Computed values

ordered CdSe$_{0.5}$Te$_{0.5}$ [Pmn2$_{1}$]
functional: bond-order (force field)
volume per atom: 31 Å3/atom

Mg4TaNbO9 [P3c1]
functional: r2SCAN
volume per atom: 11 Å3/atom

ordered Hf$_{0.5}$Zr$_{0.5}$Ga [P2$_{1}$/c]
functional: r2SCAN
volume per atom: 19 Å3/atom

B20 CoSi, +1% [111] uniaxial strain
functional: r2SCAN
volume per atom: 11 Å3/atom